DFT results

Calculations on CaAuZn3 (C2/c) with r2SCAN+SOC yield a density of states within about 0.4 eV of the Fermi energy of 0.418 states/eV per atom.
With PBEsol, we obtain for K2SnI6 (P21/c) a formation energy of -1.05 eV atom⁻¹.
Calculations on monoclinic Ti₈AlSb₂ (#12) with MS-PBEl (remark: doubtful: it includes the strain energy of another functional's geometry) yield a formation energy of -0.33 eV atom⁻¹.
With rVV10, we obtain for a freestanding sheet of rhombohedral HfSnPtSe₆ (#146) (number of layers: 2) an ionization potential of 5.86 eV.